| crystal | symmetry | case | functional | remark | specific surface energy [J/m^2] |
|---|---|---|---|---|---|
| Pt3In2Sb(010) | No. 63 | t_film = 10.6 Å | DFT-HSE06 | doubtful: it includes the strain energy of another functional's geometry | 0.95 |